According to a mean-field microkinetic model on RPBE//rev-vdW-DF2 (worse than guessing on published processes), thermal atomic layer deposition of Mo on Mo(110) from Mo(CH2CHCHCH2)3 and H2O, with Mo(CH2CHCHCH2)3 dosed first (doses: 10 Pa for 2 s then 100 Pa for 10 s, with 5 s purges) (remark: this model missed its lab check; the precursor already loosens a ligand as it lands; the model has no sink for the precursor's carbon, so any that stays limits growth; saturation is unsure, as dense layers rebuild the surface; no growth of Mo, with solid C favoured; that may be false, as this functional puts deposition too far uphill) has a net number of Mo atoms deposited per unit area per cycle at 200 °C of 0.00 atoms/nm² and a net number of Mo atoms deposited per unit area per cycle at 300 °C of 0.00 atoms/nm².